{"compound": "Sb_Si at the (112)[1-10] symmetric tilt grain boundary in C11b MoSi2", "system": "one solute per 0.82 nm² of boundary area", "method": "GGA-PBEsol", "remark": "not checked against measurements; the solute relaxes over 1 Å off that site", "lowest segregation energy, referenced to a substitutional site in bulk MoSi2 (negative values favour segregation) [eV]": -0.99}